Simulation summary

gas-phase electron–SnCl$_3$(OAc) collision process yielding the SnCl$_2$(OAc)⁺ fragment ion, a neutral Cl atom and 2 free electrons; B2GP-PLYP-D3(BJ)//ωB97X-D3(BJ) (remark: not checked against measurements); thermochemical threshold energy at 0 K: 11.10 eV
gas-phase ion-pair formation e⁻ + i-C3F7OCH3 → CH3OCFCF3⁺ + CF3⁻ + e⁻, parent molecule: heptafluoroisopropyl methyl ether; B2GP-PLYP-D3(BJ)//ωB97X-D3(BJ) (remark: not checked against measurements); thermochemical threshold energy at 0 K: 9.43 eV
gas-phase dissociative ionization e⁻ + Ti(C5Me5)(OMe) → Ti(OMe) + C5Me5⁺ + 2 e⁻; ωB97M-V//ωB97X-D3(BJ) (remark: not checked against measurements; a ground state's spin is unsure); thermochemical threshold energy at 0 K: 11.16 eV
gas-phase dissociative electron attachment e⁻ + Sn(iPr)(NMe2) → Sn(NMe2)⁻ + iPr; PBE0-D3(BJ)//ωB97X-D3(BJ) (remark: not checked against measurements); thermochemical threshold energy at 0 K: 1.24 eV
gas-phase ion-pair formation e⁻ + Cu(acac)(CNMe) → Cu(CNMe)⁺ + acac⁻ + e⁻, CNMe: methyl isocyanide, acac: acetylacetonato; PBE0-D3(BJ)//ωB97X-D3(BJ) (remark: not checked against measurements); thermochemical threshold energy at 0 K: 7.17 eV
gas-phase reaction e + SiH(NH$_2$)$_3$ → Si(NH$_2$)$_3$ + H⁺ + 2e; r2SCAN-D4//ωB97X-D3(BJ) (remark: not checked against measurements); thermochemical threshold energy at 0 K: 17.43 eV
gas-phase electron–PF$_3$ collision process yielding the PF$_2$⁺ fragment ion, a neutral F atom and 2 free electrons; CCSD(T)//ωB97X-D3(BJ) (remark: not checked against measurements); thermochemical threshold energy at 0 K: 14.46 eV
the gas-phase dissociative electron attachment e⁻ + AlOF → AlF + O⁻; PBE0-D3(BJ)//ωB97X-D3(BJ) (remark: not checked against measurements); thermochemical threshold energy at 0 K: 2.59 eV
gas-phase ion-pair formation e⁻ + ZrCl(NMe2)2 → ZrCl(NMe2)⁺ + NMe2⁻ + e⁻; r2SCAN-D4//ωB97X-D3(BJ) (remark: not checked against measurements); thermochemical threshold energy at 0 K: 9.58 eV
electron-impact ion-pair formation from gas-phase B(SH)$_2$ yielding B(SH)⁺ and SH⁻; CCSD(T)//ωB97X-D3(BJ) (remark: not checked against measurements); thermochemical threshold energy at 0 K: 10.23 eV
ionizing electron–RuH$_2$(PF$_3$)$_2$ collision producing RuH$_2$(PF$_3$) + PF$_3$⁺ + 2e in the gas phase; PBE0-D3(BJ)//ωB97X-D3(BJ) (remark: not checked against measurements); thermochemical threshold energy at 0 K: 12.94 eV
gas-phase dissociative electron attachment e⁻ + Ti(NMe2)2(OH)2 → Ti(NMe2)2(OH) + OH⁻; r2SCAN-D4//ωB97X-D3(BJ) (remark: not checked against measurements); thermochemical threshold energy at 0 K: 3.28 eV